H at an interstitial site complexed with H at an interstitial site (H<sub>i</sub>–H<sub>i</sub>) in HfO<sub>4</sub>Zr [Pc] (polar orthorhombic phase, Hf and Zr in alternate (001) planes, charge -1, spin 1/2, about C1 symmetry, nucleus: H with 1 H at 0.82 Å, 2 Zr at 2.10 to 2.53 Å and 1 Hf at 2.31 Å, part of the defect, 2.1 Å from the atom with the most spin) was studied in r²SCAN on HSE06 geometries (remark: this charge is never the stable one), where its isotropic component of the ¹H hyperfine tensor equals 160 MHz, its ¹H dipolar hyperfine coupling T (A∥ = a<sub>iso</sub> + 2T) equals 9.80 MHz and its integrated spin magnetization in the atom's Voronoi volume equals 0.158 electrons.

H at an interstitial site complexed with H at an interstitial site (H<sub>i</sub>–H<sub>i</sub>) in 4H-CSi (4H polytype, charge -1, spin 1/2, about C1 symmetry, nucleus: H with 4 Si at 1.79 to 1.83 Å, part of the defect, 3.81 Å from the atom with the most spin) was studied in HSE (remark: this charge is never the stable one), where its isotropic component of the ¹H hyperfine tensor equals 18.1 MHz, its ¹H dipolar hyperfine coupling T (A∥ = a<sub>iso</sub> + 2T) equals 1.11 MHz, its integrated spin magnetization in the atom's Voronoi volume equals 0.009 electrons and its PAW-sphere s spin population of the atom equals 0.005 electrons.

H at an interstitial site complexed with Fe at an interstitial site (H<sub>i</sub>–Fe<sub>i</sub>) in Si (charge 0, spin 3/2, about Cs symmetry, nucleus: H with 1 Si at 1.58 Å, part of the defect, 3.47 Å from the atom with the most spin) was studied in r²SCAN on HSE06 geometries, where its isotropic component of the ¹H hyperfine tensor equals 11.2 MHz, its ¹H dipolar hyperfine coupling T (A∥ = a<sub>iso</sub> + 2T) equals 1.53 MHz and its integrated spin magnetization in the atom's Voronoi volume equals 0.023 electrons.

N on O's site next to interstitial H in α-Al2O3 [R-3c] (charge +1, spin 1/2, about C1 symmetry, nucleus: H with 1 N at 1.03 Å, part of the defect, 1.03 Å from the atom with the most spin) was studied in PBEsol on HSE06 geometries, where its isotropic component of the ¹H hyperfine tensor equals -29.3 MHz, its ¹H dipolar hyperfine coupling T (A∥ = a<sub>iso</sub> + 2T) equals 19.0 MHz and its integrated spin magnetization in the atom's Voronoi volume equals 0.025 electrons.

H at an interstitial site complexed with F incorporated on the O sublattice (H<sub>i</sub>–F<sub>O</sub>) in monoclinic HfO<sub>2</sub> [P2<sub>1</sub>/c] (charge -1, spin 1/2, on the O site with 3 Hf at a mean 2.08 Å, about C1 symmetry, nucleus: H with 2 Hf at 2.00 to 2.05 Å, 1 F at 2.14 Å and 3 O at 2.20 to 2.25 Å, part of the defect, 3.11 Å from the atom with the most spin) was studied in DD-PBE0 on HSE06 geometries (remark: this charge is never the stable one), where its isotropic component of the ¹H hyperfine tensor equals -0.26 MHz, its ¹H dipolar hyperfine coupling T (A∥ = a<sub>iso</sub> + 2T) equals 0.92 MHz and its integrated spin magnetization in the atom's Voronoi volume equals 0.001 electrons.

H at an interstitial site complexed with a C vacancy (H<sub>i</sub>–V<sub>C</sub>) in cubic diamond (C) (charge 0, spin 3/2, about C3v symmetry, nucleus: H with 1 C at 1.12 Å, part of the defect, 1.95 Å from the atom with the most spin) was studied in DD-PBE0 on HSE06 geometries (remark: a state with opposed spins is lower; not HSE06's ground state), where its isotropic component of the ¹H hyperfine tensor equals 3.44 MHz, its ¹H dipolar hyperfine coupling T (A∥ = a<sub>iso</sub> + 2T) equals 6.96 MHz and its integrated spin magnetization in the atom's Voronoi volume equals 0.190 electrons.

Within HSE, H at an interstitial site complexed with F incorporated on the O sublattice (H<sub>i</sub>–F<sub>O</sub>) in m-O<sub>2</sub>Zr (charge +1, spin 1/2, on the O site with 3 Zr at a mean 2.09 Å, about C1 symmetry, nucleus: H with 1 O at 0.97 Å and 1 Zr at 2.48 Å, part of the defect, 2.58 Å from the atom with the most spin) (remark: this charge is never the stable one) is found to have an isotropic component of the ¹H hyperfine tensor of 26.0 MHz, a ¹H dipolar hyperfine coupling T (A∥ = a<sub>iso</sub> + 2T) of 2.32 MHz, an integrated spin magnetization in the atom's Voronoi volume of 0.014 electrons and a PAW-sphere s spin population of the atom of 0.006 electrons.

Within HSE, H at an interstitial site complexed with B incorporated on the Si sublattice (H<sub>i</sub>–B<sub>Si</sub>) in sinoite (N<sub>2</sub>OSi<sub>2</sub>) (charge -1, spin 1/2, about C1 symmetry, nucleus: H with 2 O at 2.29 to 2.49 Å and 2 N at 2.59 to 2.63 Å, part of the defect and with the most spin) (remark: this charge is never the stable one) is found to have an isotropic component of the ¹H hyperfine tensor of 1414 MHz, a ¹H dipolar hyperfine coupling T (A∥ = a<sub>iso</sub> + 2T) of -1.66 MHz, an integrated spin magnetization in the atom's Voronoi volume of 0.855 electrons and a PAW-sphere s spin population of the atom of 0.378 electrons.

A vacancy of Ga next to interstitial H in zinc-blende GaAs [F-43m] (charge 0, spin 1, about Cs symmetry, nucleus: H with 1 As at 1.51 Å, part of the defect, 2.95 Å from the atom with the most spin) was studied in HSE (remark: the ground state is unsure), where its isotropic component of the ¹H hyperfine tensor equals 1.12 MHz, its ¹H dipolar hyperfine coupling T (A∥ = a<sub>iso</sub> + 2T) equals 0.70 MHz, its integrated spin magnetization in the atom's Voronoi volume equals 0.040 electrons and its PAW-sphere s spin population of the atom equals 0.001 electrons.

H at an interstitial site complexed with H at an interstitial site (H<sub>i</sub>–H<sub>i</sub>) in rutile O<sub>2</sub>Ti (charge 0, spin 1, about C1 symmetry, nucleus: H with 1 O at 0.98 Å and 1 Ti at 2.38 Å, part of the defect, 4.92 Å from the atom with the most spin) was studied in r²SCAN on HSE06 geometries, where its isotropic component of the ¹H hyperfine tensor equals 0.02 MHz, its ¹H dipolar hyperfine coupling T (A∥ = a<sub>iso</sub> + 2T) equals 0.93 MHz and its integrated spin magnetization in the atom's Voronoi volume equals 0.001 electrons.

Interstitial F next to interstitial H in bixbyite In2O3 [Ia-3] (charge +1, spin 1/2, about C1 symmetry, nucleus: H with 1 O at 0.98 Å, part of the defect, 7.44 Å from the atom with the most spin) was studied in r²SCAN on HSE06 geometries (remark: the defect's images may have set the spin's place), where its isotropic component of the ¹H hyperfine tensor equals -0.06 MHz, its ¹H dipolar hyperfine coupling T (A∥ = a<sub>iso</sub> + 2T) equals 0.40 MHz and its integrated spin magnetization in the atom's Voronoi volume equals 0.000 electrons.

H at an interstitial site complexed with Ge incorporated on the Si sublattice (H<sub>i</sub>–Ge<sub>Si</sub>) in β-N<sub>4</sub>Si<sub>3</sub> (charge 0, spin 1/2, about Cs symmetry, nucleus: H with 1 N at 1.00 Å, part of the defect, 2.36 Å from the atom with the most spin) was studied in r²SCAN on HSE06 geometries (remark: this charge is never the stable one), where its isotropic component of the ¹H hyperfine tensor equals 0.21 MHz, its ¹H dipolar hyperfine coupling T (A∥ = a<sub>iso</sub> + 2T) equals 1.51 MHz and its integrated spin magnetization in the atom's Voronoi volume equals 0.000 electrons.

H at an interstitial site complexed with an O monovacancy (H<sub>i</sub>–V<sub>O</sub>) in hexagonal GeO<sub>2</sub> (charge 0, spin 1/2, about C1 symmetry, nucleus: H with 1 O at 0.98 Å, part of the defect, 3.39 Å from the atom with the most spin) was studied in PBEsol on HSE06 geometries (remark: this charge is never the stable one), where its isotropic component of the ¹H hyperfine tensor equals -0.96 MHz, its ¹H dipolar hyperfine coupling T (A∥ = a<sub>iso</sub> + 2T) equals -1.65 MHz and its integrated spin magnetization in the atom's Voronoi volume equals 0.004 electrons.